Computed values

## cubic ZrRh3B in Pm-3m, gold at the rhodium position, on 1 of 24 sublattice sites
TM results
remark: doubtful: it includes the strain energy of another functional's geometry
substitution energy: 2.53 eV

## orthorhombic CrSbSe3 in Pnma, tin at the antimony position, on 1 of 8 sublattice sites
r²SCAN results
substitution energy: 0.05 eV

## SrSi2-type BaSi2, niobium at the silicon position, on 1 of 16 sublattice sites
r²SCAN results
substitution energy: 1.83 eV

## monoclinic PtTeCl2 in P21/m, bismuth at the platinum position, on 1 of 8 sublattice sites
vdW-DF-cx results
remark: doubtful: it includes the strain energy of another functional's geometry
substitution energy: -0.27 eV

## monoclinic Cu in C2/m, substitutional platinum dopant (site 1 of 2), on 1 of 27 sublattice sites
r²SCAN results
substitution energy: -0.63 eV

## tetragonal WPd3Cu2 in P4/mmm, chromium at the tungsten position, on 1 of 4 sublattice sites
LDA results
remark: doubtful: it includes the strain energy of another functional's geometry
substitution energy: 0.56 eV

## Co4NiCu in P-6, Mn substituting for Cu, 1 in 6
r²SCAN results
remark: doubtful: it includes the strain energy of another functional's geometry
substitution energy: -0.45 eV

## Ga3Al2P4Sb in Cm, Mg substituting for Al (next to 4 P), 1 in 6
r²SCAN results
substitution energy: 0.52 eV

## Zr3NbC2N2 in R-3m, W substituting for Nb, 1 in 4
HSE results
remark: doubtful: it includes the strain energy of another functional's geometry
substitution energy: 1.62 eV

## hexagonal Zr5Si3N in P63/mcm, niobium at the zirconium position (8-fold site), on 1 of 20 sublattice sites
r²SCAN+D3(BJ) results
substitution energy: -0.05 eV

## PbSnS2 in P21/c, Al substituting for Pb, 1 in 8
HSE results
remark: doubtful: it includes the strain energy of another functional's geometry
substitution energy: -0.03 eV

## Cu3N in Pm-3m, Mo substituting for Cu, 1 in 24
GGA-PBEsol results
substitution energy: 2.07 eV

## rhombohedral Pd3Se8 in R-3, copper at the palladium position, on 1 of 9 sublattice sites
vdW-DF2 results
remark: doubtful: it includes the strain energy of another functional's geometry
substitution energy: 0.47 eV

## monoclinic AgCdAlTe3 in Cm, gallium at the cadmium position, on 1 of 6 sublattice sites
PET-OMat-S+D3(BJ) (machine-learned potential) results
substitution energy: 0.61 eV

## SrPdP in I41md, O substituting for P, 1 in 10
SevenNet-0 (machine-learned potential) results
substitution energy: 0.10 eV

## cubic Pd2NiZn in Fm-3m, gold at the palladium position, on 1 of 16 sublattice sites
optB86b-vdW results
remark: doubtful: it includes the strain energy of another functional's geometry
substitution energy: 0.26 eV